At the transition-state theory on HSE06-D3(BJ)//r²SCAN+rVV10 level, the reaction O-H* + HfCp(NMe2)3 → O-Hf(C5H5)(NMe2)2* + HNMe2 (HfCp(NMe2)3 = (cyclopentadienyl)tris(dimethylamido)hafnium) at a full inhibitor layer of bis(dimethylamino)dimethylsilane (bound by SiMe2(NMe2)2 + H* → SiC4H12N* + C2H7N; 2.1 per nm²), less one molecule per cell, on amorphous SiO₂ with 4.1 OH/nm² (1.45 nm² periodic slab, gas held at 10 Pa) (remark: not checked against measurements; one patch of a glass that a learned potential made; the reference layer relaxed to a lower form; the slab has a lower form; with estimated vibrations) shows a Arrhenius activation energy of the reaction from the adsorbed state (250 °C) of 0.10 eV, a log10 of the rate constant of the reaction from the adsorbed state in s⁻¹ (250 °C) of 11.4, a log10 of the reverse rate constant in s⁻¹ (250 °C) of 5.4 and a log10 of the reaction probability per collision (250 °C) of -0.2.
At the transition-state theory on r²SCAN+rVV10 level, the reaction MoO2Cl2 → MoO2Cl* + Cl* at a full inhibitor layer of methanesulfonic acid (bound by MeSO3H → CH3SO3* + ½ H2; 5.9 per nm²), less one molecule per cell, on bare Mo(110) (1.54 nm² cell, gas at 10 Pa) (remark: not checked against measurements; its electronic state is in doubt; the inhibitors move aside, over an unknown barrier; the reference layer relaxed to a lower form; with estimated vibrations) shows a Arrhenius activation energy of the reaction from the adsorbed state (400 °C) of 0.61 eV, a log10 of the prefactor of the reaction from the adsorbed state in s⁻¹ (400 °C) of 13.2, a log10 of the rate constant of the reaction from the adsorbed state in s⁻¹ (400 °C) of 8.6, a log10 of the reverse rate constant in s⁻¹ (400 °C) of 12.6 and a log10 of the forward rate per site in s⁻¹, ignoring the reverse reaction (400 °C) of 3.7.